First-principles data

Within SevenNet-l3i5 (machine-learned potential), HgInI [F-43m, no. 216] is found to have a ΔH_f of -0.2 eV per atom.
Within PBEsol, MgTlO6I [P312, no. 149] (remark: without LO-TO splitting) is found to have a highest-frequency Γ mode without LO–TO splitting of 677 cm^-1.
Within PET-MAD-S 1.6 (machine-learned potential), AlNb2W3 [P2/m, no. 10] is found to have a highest zone-center phonon frequency of the computed cell of 328.5 cm^-1.
Within PBEsol, NiMo3Se8 [R-3, no. 148] is found to have a C13 of 76.00 GPa, a C33 of 188.9 GPa, a C44 of 67.31 GPa, a maximum site-projected spin moment of 1.082 μB, a ν_H of 0.294 and a longitudinal sound velocity v_l (polycrystalline) of 5.065 km/s.
Within RPA@r²SCAN, Rh3Ag2Sb [P-3m1, no. 164] is found to have a ΔH_f of -0.1 eV per atom.
Pb3MgSnS5 [R3m, no. 160] (on the lattice of Pb3CdSnS5) was studied in LDA, where its calculated band gap E_g equals 0.2 eV.
Within PBEsol, NbIrRhPt [Pmmm] is found to have a lowest Γ-point phonon frequency excluding acoustic modes (imaginary reported as negative) of 117.5 cm^-1, an electron-phonon mass enhancement parameter λ of 0.333 and an electron mean free path at 300 K of 8.512 nm.
KMg4PAs2 [P4/mmm, no. 123] was studied in optPBE-vdW, where its ΔH_f equals -0.7 eV per atom.
Within PBEsol, TaAs [I41md] (+1.5% uniaxial strain along [001], other dimensions held) is found to have a strain energy per atom of 2.925 meV atom⁻¹ and a tension-positive uniaxial stress of 3.516 GPa.
BaCd2CuO4 [Amm2] was studied in r²SCAN, where its calculated band gap E_g equals 0.0 eV.
Within LDA, Li2AgCl3 [Immm, no. 71] is found to have a calculated direct gap E_g,dir of 2.811 eV.
Nb2Ta2CN2 [Imm2, no. 44] was studied in PBEsol, where its ΔH_f equals -1.0 eV per atom.